Calculated properties

formula	symmetry	case	functional	result
FePd6Au	P4/mmm, No. 123	-	MACE-MPA-0 (machine-learned potential)	modulus of rigidity (Hill average) 56.39 GPa; Young's modulus (Voigt–Reuss–Hill average) 151.0 GPa; elastic tensor component C11 198.0 GPa; elastic tensor component C12 140.8 GPa; elastic tensor component C13 133.4 GPa; elastic tensor component C33 197.5 GPa
ScTaO4	P-4m2, No. 115	-	GW (G0W0 from PBE)	calculated band-gap energy 3.95 eV
ordered W0.5Mo0.5O3	P2_1, No. 4	-	HSE06@PBE	calculated minimum direct band gap 3.063 eV
Mg2ZnO3	Immm, No. 71	-	PBEsol	calculated minimum direct band gap 3.473 eV
Ta5NbRu6	C2/m, No. 12	2 GPa	WC	calculated band-gap energy 0.00 eV
FePtSi4	R-3m, No. 166	-	PET-OMat-S (machine-learned potential)	bulk elastic modulus 153 GPa
YZnPO	R-3m	-	PBEsol	cell volume per atom 16.0 Å^3/atom
PbWO5	I4mm, No. 107	-	PBEsol	density 5.569 g cm⁻³; average nearest-neighbour interatomic distance 1.871 angstrom; lattice parameter a 5.442 angstrom; length of lattice vector c 9.484 angstrom; mean distance between the lead site and the 5 closest atoms 2.086 angstrom